formula & space group & system & theory & result \\
\hline
Ta5Ru3 & P4/mmm & (110) surface, 6.7 Å film & HISS & computed band gap 0.00 eV \\
Ni5Ge & - & (100) film, about 11 Å thick, with Pt for the outermost Ni & DFT-HSE06 & total magnetic moment per atom 0.45 μB per atom \\
antifluorite Li2S & Fm-3m & (110) surface, 16.1 Å film & PBEsol+D3(BJ) & surface formation energy 0.91 J m⁻² \\
titanium niobium nickel germanide Ti4NbNi3Ge4 & Pm & neutral V_Ni center (3-fold site), periodic cell with 24 atoms & DFT-PBEsol & near-Fermi-level density of states (DOS, window half-width ≈ 0.4 eV) 0.727 states/eV per atom \\